Calculated properties

Crystal, Symmetry, System, Functional, Defect formation energy E_form of a closely spaced antisite pair [eV]
orthorhombic silver cadmium gallium sulfide AgCd2GaS4, "Pmn21, orthorhombic", "silver–cadmium anti-site defect pair, charge: 0", DFT (r2SCAN), 0.29